Simulation summary

1. reaction MoCp(CO)2(NO)* → Mo(CO)2(NO)* + (Cp)* on Mo(110) precovered with 1.7 (Cp) per nm², cell cross-section 1.75 nm^2: harmonic transition-state theory on RPBE//rev-vdW-DF2 (remark: an adsorbed state may be short-lived; it may split as it lands; the barrier may be too high, as the path starts above the reactants' lowest state; may be too fast, as any rise to the separated fragments isn't counted) log10 of the rate constant of the forward reaction in s⁻¹ at 200 °C -20.2, log10 of the rate constant of the forward reaction in s⁻¹ at 300 °C -14.4, log10 of the rate constant of the forward reaction in s⁻¹ at 400 °C -10.2
2. reaction Zn(hfac)* → Zn* + hfac* on Ru(0001), hfac: hexafluoroacetylacetonate: harmonic transition-state theory on optB88-vdW//rev-vdW-DF2 (remark: the same calculation in rev-vdW-DF2 missed its lab check on barriers; the saddle has no imaginary mode on a rigid slab; an earlier saddle may be higher) log10 of the rate constant of the forward reaction in s⁻¹ at 200 °C 11.8, log10 of the rate constant of the forward reaction in s⁻¹ at 300 °C 12.0, log10 of the rate constant of the forward reaction in s⁻¹ at 400 °C 12.1, log10 of the backward rate constant in site⁻¹ s⁻¹ at 300 °C and unit coverages 10.9